DFT results

Crystal	Symmetry	Case	lab value	Theory	Remark	Result
ordered Sc0.4In0.2Al0.4N	No. 139	+2% strain applied along the [001] axis	-	DFT-PBEsol	-	V/N 10.6 Å3/atom
ordered PbS0.5Te0.25Se0.25	No. 6	-	-	rVV10	without LO-TO splitting	highest phonon wavenumber at q = 0 (without LO–TO splitting) 189 cm-1
SbNb2AsO10	No. 6	-	-	PET-OMAD-S (machine-learned potential)	-	V/N 13.2 Å3/atom
Bi3Fe3S8 (bismuth iron sulfide)	No. 166	-	-	MACE-MPA-0 (machine-learned potential)	without LO-TO splitting	highest phonon wavenumber at q = 0 (without LO–TO splitting) 266 cm-1
AlB2-type hafnium diboride	No. 191	-	-	MACE-MPA-0 (machine-learned potential)	without LO-TO splitting	highest phonon wavenumber at q = 0 (without LO–TO splitting) 720 cm-1
Li2H2OSe	No. 6	-	-	PBE+D3(BJ)	doubtful	mh* (harmonic average over directions) 0.601 mₑ
GaBNSb	P3m1	-	-	DFT (LDA)	-	D(E) averaged from about 0.2 eV below to about 0.2 eV above EF 0.132 states/eV per atom
ordered Ba0.5Ca0.5WO4	No. 82	-	-	DFT (LDA)	doubtful	conduction-band effective mass 1.86 mₑ
HfTi2MoN4 (hafnium titanium molybdenum nitride)	No. 156	-	-	SCAN	-	D(E) averaged from about 0.2 eV below to about 0.2 eV above EF 0.546 states/eV per atom
Mn-Zn compound MnZn3	No. 123	-	MnZn3 (α): ordered moment 2.5 μB (for Mn, neutron diffraction)	MS2	-	D(E) averaged from about 0.4 eV below to about 0.4 eV above EF 0.377 states/eV per atom; maximum local spin moment 2.949 Bohr magnetons
ordered ZnS0.5Se0.5	No. 31	-	-	DFT-PBEsol	-	static k value 9.5
Zr2SnSiO8	Pmmm	-	-	DFT-PBEsol	without LO-TO splitting	highest phonon wavenumber at q = 0 (without LO–TO splitting) 841 cm-1
ordered ZnGe1.5Sn1.5O4	No. 99	in the Zn2Cd3Sn3O8 lattice	-	r²SCAN+rVV10	-	calculated direct gap Eg,dir 1.752 eV
Fe-Pd compound Fe2Pd	No. 139	in the Fe2Ni lattice	-	DFT-PBEsol	-	⟨dNN⟩ 2.351 Å; mean distance between the palladium site and the 12 closest atoms 2.560 Å
ZrMoO5 (zirconium molybdenum oxide)	No. 6	-	-	DFT-PBEsol	-	mh* (harmonic average over directions) 1.893 mₑ
GaSe (gallium selenide)	-	2D sheet	-	r²SCAN+SOC	-	ionisation energy 6.02 eV